Fe4CoSi2 in R-3m, on the lattice of Fe4CoGe2 / PBEsol / calculated band gap: 0.00 eV
CoNi₃Cu₃ in No. 107 / MACE-MPA-0 (machine-learned potential) / formation enthalpy: 0.06 eV per atom
ZnMn₂GeO₆ in No. 146 / PBEsol / largest local magnetic moment (spin contribution): 4.129 Bohr magnetons
V₃Ag in No. 221 / r2SCAN+rVV10 / volume: 14.2 Å3/atom
Y₃Co₇Ir₂ in No. 166 / HSE06 / net magnetization: 1.04 μB per atom
Ag₈In₃Sn in No. 160, +3% uniaxial strain along [0001], other dimensions held / HSE12 / density of states within about 0.4 eV of the Fermi energy: 0.300 states/eV per atom / strain energy Es: 5.571 meV per atom / uniaxial tensile stress (negative in compression): 2.894 GPa
Mn₅Pd in No. 189 / optB88-vdW / formation enthalpy: 0.06 eV per atom
NbMoTi6 in P4/mmm / MACE-MPA-0 (machine-learned potential) (remark: without LO-TO splitting) / ω_max(Γ): 223 cm-1
CrGa in No. 119 / optB88-vdW / density of states within about 0.4 eV of the Fermi energy: 1.074 states/eV per atom / largest local magnetic moment (spin contribution): 2.309 Bohr magnetons
BaAu₂Ge in No. 194 / HSE06 / formation enthalpy: -0.45 eV per atom
Ge₂S₅ in No. 12 / PBEsol / volume: 21.3 Å3/atom
Fe2CoNiGe8 in Immm, +1.6% biaxial strain in the (010) plane, other dimensions held / PBEsol / density of states within about 0.4 eV of the Fermi energy: 0.397 states/eV per atom / electron spin polarization in an energy window around EF: 21.57 % / largest local magnetic moment (spin contribution): 0.682 Bohr magnetons / strain energy Es: 8.028 meV per atom / average in-plane normal stress (+ tensile, − compressive): 4.638 GPa
Ba₂Hf₁₃O₂₂ in No. 64, on the lattice of Ba2Ti13O22 / r²SCAN / density of states within about 0.4 eV of the Fermi energy: 0.214 states/eV per atom
SrYF₅ in No. 123 / LDA / directionally averaged hole effective mass (harmonic mean): 2.507 m_e
BaIrGa₂ in No. 63 / HSE06 (remark: doubtful: it includes the strain energy of another functional's geometry) / formation enthalpy: -0.60 eV per atom
Br3F in Cmc21, at 6 GPa / r2SCAN+D3(BJ) / directionally averaged hole effective mass (harmonic mean): 1.296 m_e